Calculated properties

Compound & Case & Functional & Remark & E$_{seg}$^FS, substitutional solute from bulk NiAl to the NiAl fracture surface (negative = bound) [eV] \\
\hline
Cl substituting for Ni at the coincidence interface of NiAl(110) with bcc Ta(110) & Γ = 1/0.70 atoms/nm², 2:3 interface supercell, twisted by 0°, Ta lattice strained 0.1% and 0.1% & r2SCAN & not checked against measurements; an idealized interface, with no sites tried inside the Ta; the conductor would break within itself first & -4.94 \\